Simulation summary

crystal, method, activation barrier from the separately adsorbed reactants [eV]
surface step HCOOH* + Cl* → HCOO* + HCl* on the (0001) face of ruthenium, RPBE//rev-vdW-DF2, 1.08